First-principles data

Calculations on the reaction Hf(NO3)4 → Hf(NO3)3* + NO3* at a full inhibitor layer of acetic acid (bound by AcOH + OH* → C2H3O2* + H2O; 6.7 per nm²), less one molecule per cell, on a-HfO2 (6.7 OH/nm²) (1.19 nm² cell, gas at 10 Pa) with transition-state theory on optB88-vdW//r2SCAN+rVV10 (remark: not checked against measurements; an unconfirmed saddle; one patch of a glass that a learned potential made; with estimated vibrations) yield a log10 of the rate constant of the reaction from the adsorbed state in s⁻¹ (250 °C) of -3.9.
Calculations on the reaction [C4H9S]* + MoOCl4 → Cl* + [C4H9S]MoOCl3* at a full inhibitor layer of butanethiol (bound by BuSH → C4H9S* + ½ H2; 6.1 per nm²) on bare W(110) slab (1.48 nm² cell) with optB88-vdW//r2SCAN+rVV10 (remark: not checked against measurements; from a constrained structure, not a true saddle; the top may be a constrained point on the way into the layer) yield a transition-state energy (relative to the separated reactants) of 1.33 eV.
With HSE06-D3(BJ)//r2SCAN+rVV10, we obtain for the reaction MoOCl4 → MoOCl3* + Cl* (opening one of the surface's Si-Ge bonds) on Si0.5Ge0.5(100), with OH on each dimer's Si and H on its Ge, on alternate sides of the row (1.22 nm² cell) (remark: r2SCAN+rVV10 missed its lab check on barriers; a lower path may exist; one random arrangement of the alloy; the saddle covers only part of the step; the saddle may be that of another motion) a transition-state energy (relative to the separated reactants) of -0.94 eV.
With transition-state theory on rev-vdW-DF2//r2SCAN+rVV10, we obtain for RuO4 adsorbed on a full inhibitor layer of isopropanol (bound by iPrOH → C3H7O* + ½ H2; 3.4 per nm²), less one molecule per cell, on bare Cu(111) (1.48 nm² cell, gas at 10 Pa) (remark: not checked against measurements; the inhibitors move aside, over an unknown barrier; with estimated vibrations) a log10 of the equilibrium fractional coverage by the intact molecule, ignoring reactions (250 °C) of 0.0.
With transition-state theory on optB88-vdW//r2SCAN+rVV10, we obtain for the reaction [C4H10Si]H* + MoCl5 → [C4H10Si]MoCl4* + HCl at a full inhibitor layer of butylsilane (bound by SiH3(nBu) → SiC4H11* + ½ H2; 5.6 per nm²), less one molecule per cell, on clean (100)-oriented TiN surface (1.78 nm² cell, gas at 10 Pa) (remark: not checked against measurements; a lower path may exist; from a constrained structure, not a true saddle; other bonds change too; the adsorbed precursor is ionized, so this holds only at about one per cell; the true top may be higher; with estimated vibrations) a Arrhenius activation energy of the reaction from the adsorbed state (400 °C) of 3.28 eV and a log10 of the rate constant of the reaction from the adsorbed state in s⁻¹ (400 °C) of -13.8.
Calculations on the reaction Hf(NMe2)4 → Hf(NMe2)3* + NMe2* (Hf(NMe2)4 = tetrakis(dimethylamido)hafnium) at a full inhibitor layer of phenol (bound by phenol → C6H5O* + ½ H2; 2.5 per nm²) on bare Ru(0001) (1.57 nm² cell, gas at 10 Pa) with transition-state theory on rev-vdW-DF2//r2SCAN+rVV10 (remark: not checked against measurements; from a constrained structure, not a true saddle; the inhibitors move aside, over an unknown barrier; with estimated vibrations) yield a log10 of the rate constant of the reaction from the adsorbed state in s⁻¹ (250 °C) of -8.5.
With rev-vdW-DF2//r2SCAN+rVV10, we obtain for the reaction HfCl4 → HfCl3* + Cl* at a full inhibitor layer of (dimethylamino)trimethylsilane (bound by SiMe3(NMe2) → SiC5H14N* + H*; 2.7 per nm²) on clean CoSi2(111) terminated by a Si-Co-Si trilayer (1.10 nm² cell) (remark: not checked against measurements; a surface atom is drawn up, over an unknown barrier) a reaction energy (from the separated reactants to the adsorbed products) of 0.39 eV.
With RPBE//r2SCAN+rVV10, we obtain for the reaction Ru(EtCp)(dmpd) → Ru(EtCp)* + dmpd* (Ru(EtCp)(dmpd) = (2,4-dimethylpentadienyl)(ethylcyclopentadienyl)ruthenium) on bare C54-TiSi2(001) slab (1.57 nm² cell) (remark: r2SCAN+rVV10 missed its lab check on barriers; a higher saddle may lie on the way; the saddle may be that of another motion; the slab has a lower form) a transition-state energy (relative to the separated reactants) of 0.12 eV.
Calculations on the reaction [C4H7O]* + MoF6 → F* + [C4H7O]MoF5* at a full inhibitor layer of butanal (bound by butanal → C4H7O* + ½ H2; 5.9 per nm²), less one molecule per cell, on bare Mo(110) slab (1.54 nm² cell) with rev-vdW-DF2//r2SCAN+rVV10 (remark: not checked against measurements; from a constrained structure, not a true saddle; the adsorbed precursor is ionized, so this holds only at about one per cell) yield an activation barrier (from the adsorbed state) of 1.05 eV.
Calculations on the reaction C2H3O2* → C2H3O* + O* at a full inhibitor layer of acetic acid (bound by AcOH → C2H3O2* + ½ H2; 5.2 per nm²) on clean c-TaN(100), distorted (1.54 nm² cell) with transition-state theory on optB88-vdW//r2SCAN+rVV10 (remark: r2SCAN+rVV10 missed its lab check on layers' densities and losses; a structure isn't fully relaxed; the ideal slab's distortion is peculiar to this cell; with estimated vibrations) yield a log10 of the rate constant of the forward reaction in s⁻¹ (250 °C) of -5.3.
With rev-vdW-DF2//r2SCAN+rVV10, we obtain for the reaction Hf(NEtMe)4 → C12H31HfN4* + H* (by C-H scission; Hf(NEtMe)4 = tetrakis(ethylmethylamido)hafnium) on disordered RuO2 layer on Ru(0001), with 3.8 OH per nm² (a model of ruthenium's native oxide) (1.57 nm² cell) (remark: r2SCAN+rVV10 missed its lab check on barriers; a lower, reacted state exists; a structure isn't fully relaxed; includes a change of the surface's moments; includes a rearrangement of the surface; its electronic state is in doubt; one patch of a glass that a learned potential made) an activation barrier (from the adsorbed state) of 0.07 eV.
With transition-state theory on optB88-vdW//r2SCAN+rVV10, we obtain for the reaction O-H* + Hf(MeCp)2Me(OMe) → O-Hf(MeCp)2(OMe)* + CH4 (Hf(MeCp)2Me(OMe) = methoxo(methyl)bis(methylcyclopentadienyl)hafnium) on a-InGaZnO4 (6.9 OH/nm²) (1.16 nm² cell, gas at 10 Pa) (remark: r2SCAN+rVV10 missed its lab check on sticking probabilities; one patch of a glass that a learned potential made; the slab has a lower form) a log10 of the rate constant of the reaction from the adsorbed state in s⁻¹ (250 °C) of 8.3.